Co on the Cu site at the (101)[010] symmetric tilt grain boundary of θ-CuAl2, 1.08 at/nm² of solute by PBEsol + Landauer transport (remark: the same calculation in r2SCAN missed its lab check on pure metals' clean boundaries; a lower structure of the clean boundary exists; may not be converged) → specific resistance added to the clean boundary's 0.045 fΩ m², specific resistance 0.682 fΩ m², mean electron reflection probability 40.8 %, Landauer conductance per area 0.5986 ×10¹⁵ S/m²
Ti at the Σ13 (320)[001] symmetric tilt grain boundary in fcc Cu, substituting for Cu, 4.34 solute atoms per nm² by LAK + Landauer transport (remark: the same calculation in r2SCAN missed its lab check on pure metals' clean boundaries; may not be converged) → specific resistance added to the clean boundary's 0.55 fΩ m², specific resistance 0.670 fΩ m², mean electron reflection probability 43.8 %, Landauer conductance per area 0.6535 ×10¹⁵ S/m²